crystal; case; functional; remark; result
aqueous cleavage of the Si-O bond of Si(OH)3-OPO(OH)2 (a cluster model of phosphosilicate glass) by HO2⁻ (keeping its O-O bond); 3 further explicit waters, etchant at 1 mol/L, associative path; r2SCAN-D4/SMD//B3LYP-D4; this method missed its lab check; "overall free-energy barrier ΔG‡ (25 °C, largest climb from the reactants or any earlier minimum) 56.0 kJ mol⁻¹; log10 of the pseudo-first-order Eyring rate constant per bond in s⁻¹ at 25 °C and 1 mol/L etchant 3.0"
rupture of the Si–O linkage of Si(OSiH3)3-OSiH3 (a molecular model of SiO2) on attack by HF together with HCl in water; 3 further explicit waters, etchant at 1 mol/L, its parts already together, an alternative to the lowest path found, associative path; ωB97M-V/SMD//B3LYP-D4; this method missed its lab check; overall free-energy barrier ΔG‡ (25 °C, largest climb from the reactants or any earlier minimum) 76.2 kJ mol⁻¹
aqueous cleavage of the Si-Si bond of SiH(OH)-Si on an edge of a ten-atom cage cut from silicon and capped with H, as on a (100) face (a cluster model of silicon) by acid hydrolysis with H3O⁺; 3 further explicit waters, etchant at 1 mol/L, direct path with no adduct; ωB97M-V/SMD//B3LYP-D4; "this method missed its lab check; probably too high, as the hydronium must stay beside the bond"; "overall free-energy barrier ΔG‡ (25 °C, largest climb from the reactants or any earlier minimum) 132.4 kJ mol⁻¹; log10 of the pseudo-first-order Eyring rate constant per bond in s⁻¹ at 25 °C and 1 mol/L etchant -10.4; log_10 of the per-bond second-order Eyring rate constant (M⁻¹ s⁻¹) at 25 °C in the dilute limit -10.4"
cleavage of Si-O in Si(C6H5)(OH)2-OSiH3 by F⁻ in water, Si(C6H5)(OH)2-OSiH3 being a cluster model of either a low-k film or a silane monolayer; 3 further explicit waters, etchant at 1 mol/L, associative path; PBE0-D3(BJ)/SMD//B3LYP-D4; this method missed its lab check; "overall free-energy barrier ΔG‡ (25 °C, largest climb from the reactants or any earlier minimum) 61.3 kJ mol⁻¹; log10 of the pseudo-first-order Eyring rate constant per bond in s⁻¹ at 25 °C and 1 mol/L etchant 2.1"
splitting of the silicon model compound SiF3-SiH2SiH3 at the Si-Si bond by the HF2⁻ anion in water; 3 further explicit waters, etchant at 1 mol/L, associative path; ωB97M-V/SMD//B3LYP-D4; this method missed its lab check; "overall free-energy barrier ΔG‡ (25 °C, largest climb from the reactants or any earlier minimum) 52.2 kJ mol⁻¹; log10 of the pseudo-first-order Eyring rate constant per bond in s⁻¹ at 25 °C and 1 mol/L etchant 3.6; log_10 of the per-bond second-order Eyring rate constant (M⁻¹ s⁻¹) at 25 °C in the dilute limit 6.6"
solution-phase Si–Cl scission by HF (halogen-etched silicon model cluster Si(SiH3)3–Cl, water as solvent); 2 further explicit waters, etchant at 1 mol/L, associative path; DLPNO-CCSD(T)/CBS//B3LYP-D4 plus ωB97M-V/SMD solvation; this method missed its lab check; "overall free-energy barrier ΔG‡ (25 °C, largest climb from the reactants or any earlier minimum) 76.0 kJ mol⁻¹; log10 of the pseudo-first-order Eyring rate constant per bond in s⁻¹ at 25 °C and 1 mol/L etchant -0.5"
splitting of the silicon model compound SiH(SiH3)2-SiH3 at the Si-Si bond by the HF2⁻ anion in water; 4 further explicit waters, etchant at 1 mol/L, an alternative to the lowest path found, associative path; PBE0-D3(BJ)/SMD//B3LYP-D4; "this method missed its lab check; rough, as a constrained structure stands in for a saddle"; overall free-energy barrier ΔG‡ (25 °C, largest climb from the reactants or any earlier minimum) 129.8 kJ mol⁻¹
hydrolytic cleavage of the indium–phosphorus bond of the InP model compound In(OH)2(H2O)-PH2 by H3O⁺ in aqueous acid; no further explicit waters, etchant at 1 mol/L, hydrolysis; PBE0-D3(BJ)/SMD//B3LYP-D4; "this method missed its lab check; the metal has fewer neighbors than in many solids, so may react far more easily than its film; the metal may hold too few waters; with so few waters the barrier may be far off; ωB97M-V's barriers on metals are below measured ones"; "overall free-energy barrier ΔG‡ (25 °C, largest climb from the reactants or any earlier minimum) 96.9 kJ mol⁻¹; log10 of the pseudo-first-order Eyring rate constant per bond in s⁻¹ at 25 °C and 1 mol/L etchant -4.2"
the aqueous oxidation of the Si-Ge bond of Si(GeH3)3-GeH3 (a cluster model of SiGe) by H2O2 with HCl; 3 further explicit waters, etchant at 1 mol/L, its parts already together, one-step oxidation; LC-ωPBE-D3(BJ)/SMD//B3LYP-D4; "this method missed its lab check; ωB97M-V's barriers for Ge and SiGe are far above those from measured etch rates"; "overall free-energy barrier ΔG‡ (25 °C, largest climb from the reactants or any earlier minimum) 178.8 kJ mol⁻¹; log10 of the Eyring rate constant per bond (s⁻¹) at 25 °C and 1 M preassociated etchant -18.5"
aqueous reaction of HF with Si(OH)3–NH2 (a molecular model of silicon nitride) to cleave the Si–N linkage; 1 further explicit water, etchant at 1 mol/L, associative path; DLPNO-CCSD(T)/CBS//B3LYP-D4 plus ωB97M-V/SMD solvation; "this method missed its lab check; another of the molecules may react from a side branch more easily; ωB97M-V's Si-N barriers are far below those from measured etch rates"; "overall free-energy barrier ΔG‡ (25 °C, largest climb from the reactants or any earlier minimum) 39.8 kJ mol⁻¹; log10 of the pseudo-first-order Eyring rate constant per bond in s⁻¹ at 25 °C and 1 mol/L etchant 5.8"
aqueous-phase reaction of HF with SiH(SiH3)2-SiH3 (Si cluster model) that breaks the Si-Si bond; 2 further explicit waters, etchant at 1 mol/L, an alternative to the lowest path found, associative path; ωB97M-V/SMD//B3LYP-D4; this method missed its lab check; overall free-energy barrier ΔG‡ (25 °C, largest climb from the reactants or any earlier minimum) 135.6 kJ mol⁻¹
wet-etch step in which aqueous F⁻ together with NH4⁺ breaks the Ge-Si bond of GeH2(OH)-SiH3 (cluster model for SiGe); 3 further explicit waters, etchant at 1 mol/L, its parts already together, an alternative to the lowest path found, direct path with no adduct; ωB97M-V/SMD//B3LYP-D4; "this method missed its lab check; rough, as a constrained structure stands in for a saddle; ωB97M-V's barriers for Ge and SiGe are far above those from measured etch rates"; overall free-energy barrier ΔG‡ (25 °C, largest climb from the reactants or any earlier minimum) 138.1 kJ mol⁻¹